Computed values

We ran r2SCAN+rVV10 on Br6 Rb2 Se1 [#225] and found that its volume per atom is 31.8 A^3/atom.

We ran r2SCAN+U on CaMnO2 [P4/mmm] and found that its m_h (∥ ab) is 3.0 m0 and its hole eff. mass (c direction) is 4.0 m0.

When Ce1 K1 P2 S6 [#14] is calculated with r²SCAN, the total magnetic moment per atom is 0.10 Bohr magnetons per atom.

We ran r²SCAN on Al1 Hf1 Mg14 [#38] and found that its density of states at the Fermi level is 0.45 per eV per atom.

We ran r²SCAN on Ce1 Hf3 O8 [#1] and found that its n-type DOS effective mass is 42 m0, its effective density of states at the conduction band edge at 300 K is 6.9e+21 per cm³, its energy separation to the next conduction band is 0.03 eV, its effective mass of holes is 2.7 m0, its m*_DOS,h is 3.6 m0 and its N_v at 300 K is 1.7e+20 per cm³.

When CuPt-ordered Ga₀.₅Al₀.₅As [#160] is calculated with r²SCAN, the VB1–VB2 splitting is 0.00 eV.

We ran r2SCAN+U+rVV10 shifted to the HSE06 gap on Cl8 Cu1 Mn2 Tl1 [#147] and found that its n_o(589 nm) is 1.49 and its RI at 589 nm (along c) is 1.47.

When Co1 F6 Sn1 Zn1 [#149] is calculated with r2SCAN+U, the energy above the ground-state hull is 56 meV per atom, the mass density is 4.68 g/cm^3 and the E_form (SOC) is -2.403 eV per atom.

When Ga4 Ge1 Rh5 [#123] is calculated with r²SCAN, the Ge 4s orbital occupancy per atom is 1.4, the E_F-referenced center of mass of the occupied Ge 4s partial DOS is -9.73 eV, the Ge 4p orbital occupancy per atom is 2.5 and the E_F-referenced center of mass of the occupied Ge 4p partial DOS is -5.14 eV.

When Mn5Pt6Ga [Immm] is calculated with r²SCAN, the bulk resistivity times mean free path along the axis where the product is largest is 30.8 ×10⁻¹⁶ Ω m² and the degree of spin polarization of the current is -4 %.

When Ag1 Ce1 O1 Te1 [#129] is calculated with HSE06, the calculated smallest direct gap is 2.37 eV.

When Fe1 Sc2 Y1 [#123] is calculated with r2SCAN + SOC, the spin magnetisation is 0.09 T.